Computed values

## gas-phase dissociative ionization e⁻ + TeMeCl → TeMe⁺ + Cl + 2 e⁻
r2SCAN-D4//ωB97X-D3(BJ) results
remark: not checked against measurements
Eth (thermochemical, 0 K): 10.94 eV